First-principles data

1. a-InGaZnO (In:Ga:Zn = 1:3:2), O atom (bonded to 2 In, 1 Ga and 1 Zn; 2.72 Å from the defect) at an O vacancy holding one H (charge -1; as H on metal; the missing O was bonded to 2 In and 1 Ga; nearest metals In at 1.4 Å, In at 1.8 Å, Ga at 2.3 Å, Zn at 3.4 Å and Zn at 3.4 Å): r2SCAN meta-GGA (remark: not checked against measurements; a learned potential made the glass; metals trap two of the electrons, and in HSE06 such forms are almost never as stable as charge +1; without the cell's charged background, about 0.2 eV higher per unit of positive charge; with the core hole its sign may differ) O 1s XPS binding energy shift (initial-state approximation) referenced to the mean of all O sites in the defect-free film -0.03 eV, change in the atom's initial-state O 1s binding energy on introducing the defect -0.12 eV
2. wurtzite AlN [P63mc], N on Al's site, net spin 0 μB at charge +2 and 1 μB at charge +1: HSE06 hybrid DFT (+1/+2) defect level above the top of the valence band 1.31 eV, (+1/+2) defect level below the bottom of the conduction band 4.29 eV
3. Ta impurity at the Σ7 (21-30)[0001] symmetric tilt grain boundary in hexagonal close-packed Ru, Ru substitutional site, 2.7 Å off the boundary plane, 1 solute/0.61 nm²: r2SCAN meta-GGA (remark: this method missed its lab check) segregation energy relative to a substitutional site in bulk Ru (negative = favorable segregation) -0.59 eV
4. interstitial H in a stack of amorphous SiO2 between Mo(110) electrodes with 1.8 more O per nm², 4.9 Å from the electrode surface plane at interface 1, inside amorphous SiO2, 8.9×10¹³ cm⁻²: LAK (remark: one site in one model; includes a wider rearrangement of the stack; only one void was searched; not checked against measurements) formation energy at the metal gate Fermi level, chemical potential from H2 molecules -1.63 eV
5. adsorbed Si3H8 + adsorbed Cl → adsorbed SiH3SiH2SiH2 + adsorbed HCl on Ru/Si-terminated CsCl-type RuSi(110): harmonic transition-state theory on rev-vdW-DF2 (remark: this method missed its lab check on barriers; an adsorbate has partly split) log₁₀(k_1/s⁻¹), forward step, per site with θ = 1 for each adsorbed reactant, T = 200 °C 1.2, log₁₀(k_1/s⁻¹), forward step, per site with θ = 1 for each adsorbed reactant, T = 300 °C 3.1, log₁₀(k_1/s⁻¹), forward step, per site with θ = 1 for each adsorbed reactant, T = 400 °C 4.5, log₁₀(k_−1/s⁻¹), reverse step, per site with θ = 1 for each reacting adsorbate, T = 300 °C 9.7
6. the reaction acac* → CH3C(O)CHC(CH2)O* + H* on Al/Ir-terminated IrAl(110), acac: acetylacetonate: harmonic transition-state theory on r2SCAN+rVV10//rev-vdW-DF2 (remark: the same calculation in rev-vdW-DF2 missed its lab check on barriers) log₁₀ of the forward rate constant k_f (s⁻¹) at 200 °C 8.2, log₁₀ of the forward rate constant k_f (s⁻¹) at 300 °C 9.1, log₁₀ of the forward rate constant k_f (s⁻¹) at 400 °C 9.7, log₁₀(k_−1/s⁻¹), reverse step, per site with θ = 1 for each reacting adsorbate, T = 300 °C 3.7
7. Ge(100)-(2×1), with one H on each dimer atom, etch step (*Ge)2(*GeH)GeH + HF(g) + NH3(g) → (*Ge)2(*GeH)GeF + H2(g) + NH3(g) (HF replacing H, with NH3 as the proton's relay), 1.28 nm² cell: transition-state theory on r2SCAN+rVV10 (remark: this method missed its lab check on barriers) log10 of the forward rate constant (s⁻¹) at 25 °C, starting from the adsorbed reactant -7.0, log10 of the forward rate constant (s⁻¹) at 250 °C, starting from the adsorbed reactant 1.5, log10 of the forward rate constant (s⁻¹) at 600 °C, starting from the adsorbed reactant 6.1
8. bare (0001)-oriented slab of hexagonal La2O3, Si atom (in C3H9Si; bonded to 3 C, and to O of the surface) of the adsorbed product of the step SiMe3(NMe2) → SiMe3* + NMe2*, coverage 0.83 × 10¹⁴ cm⁻²: PBEsol ΔSCF on r2SCAN+rVV10 geometries (remark: not checked against measurements; the product may have lower forms; a little less sure, as it converged slowly) binding-energy shift ΔE_B of the Si 2p3/2 level from that of Si bound to N and 3 C in gaseous (CH3)3SiN(CH3)2 -0.50 eV
9. the gas-phase ion-pair formation e⁻ + TaCl3(NMe2) → TaCl2(NMe2)⁺ + Cl⁻ + e⁻: B2GP-PLYP-D3(BJ)//ωB97X-D3(BJ) (remark: not checked against measurements) thermochemical threshold at 0 K 7.50 eV
10. 2H-WS2 [P63/mmc], interstitial Co: r2SCAN+rVV10 with HSE06 band edges (remark: a lower state may be missing) ZPL (h⁺ capture at q = -1) 0.89 eV, lattice relaxation energy for hole capture by the -1 charge state 0.09 eV, mean phonon energy E_ph for capture of a hole by the -1 charge state 38 meV, lower bound on the electron–phonon coupling strength (Huang–Rhys S) for hole capture at defect charge -1 2.5, crossing-point barrier for nonradiative multiphonon hole capture by the center in charge state -1 1.65 eV, 300 K emission peak width (FWHM) for capture of a VBM hole by the -1 charge state 0.18 eV
11. gas-phase reaction WCl5 + NH3 → WCl4(NH2) + HCl: r2SCAN-D4//PBE0-D3(BJ) (remark: not checked against measurements; spin-orbit coupling is treated only roughly; the barrier from the reactants' complex may be much higher) one-step activation enthalpy at 298 K relative to the separated reactants 10.0 kJ/mol
12. Al3Nb [I4/mmm, No. 139], substitutional W impurity at the Nb site (W_Nb), D0_22 structure: RPBE + defect scattering theory (remark: not checked against measurements; only the initial slope, as a whole at.% may add far less; may not be converged with the cell's size; spin-orbit coupling would change it) orientationally averaged specific residual resistivity (dilute limit) 19.8 μΩ cm per at.%
13. N segregated to the coincidence interface between Rh(111) and Ti(0001), one solute per 1.00 nm² of interface, lattice-matched at 16:13 surface cells with a 13.9° twist, mismatch strain of 1.6% and 1.6% taken up by Ti: RPBE (remark: the same calculation in r2SCAN missed its lab check; an idealized interface, with no sites tried inside the Ti; a lower, rearranged form isn't counted; the conductor would break within itself first) Rice-Wang change in work of separation per solute atom, solute on the Ti fracture surface (negative if embrittling) -1.09 eV
14. solid Ga2(C2H6NO)2(Me)4 (C2H6NO has SMILES CN(C)[O-]), molecular solid crystallizing in P21/c, primitive cell containing 2 formula units: rev-vdW-DF2 closest intermolecular Ga···C contact 4.18 Å
15. Ce-alloyed polar Pca2₁ Hf0.5Zr0.5O2 with Ce on 6.25% of cation sites, coherently strained (001) film, +3% biaxial, disorder represented by one Hf15Zr15Ce2O64 quasirandom cell, single ferroelectric domain, 1-axis long, 3-axis parallel to the fluorite-referenced polarization: r2SCAN+rVV10 (remark: not checked against measurements) 33 component of the piezoelectric stress tensor e -2.65 C m⁻², 31 component of the piezoelectric stress tensor e -4.09 C m⁻², 32 component of the piezoelectric stress tensor e -2.43 C m⁻², 15 component of the piezoelectric stress tensor e -0.75 C m⁻², 24 component of the piezoelectric stress tensor e 0.31 C m⁻²
16. Ir [Fm-3m], La on Ir's site at the intrinsic stacking fault on (111): r2SCAN meta-GGA (remark: this method missed its lab check) change in fault energy per 1% of sites, estimated for a dilute random solid solution -36.7 mJ/m²